formula; space group; system; functional; average outward displacement of the defect's nearest neighbors [angstrom]; largest atomic shift in the host crystal [angstrom]
Li2TaNbO6; R3; neutral Ta-on-Li antisite (site 1 of 2), 40-atom cell; DFT-PBEsol; -0.058; 0.161
Mg₂Mo₃O₈; P6₃mc, No. 186; v(O)⁰ defect (next to 1 Mg and 2 Mo), 26-atom host supercell; DFT-PBEsol; 0.154; 0.261
TaNbAs₂O₁₀; Pm, No. 6; v(O)⁰ defect (site 2 of 10), 28-atom host supercell; DFT-PBE; 0.224; 1.627
cadmoselite (cadmium selenide); -; v(Cd)⁰ defect, 36-atom host supercell; DFT-PBEsol; -0.214; 0.253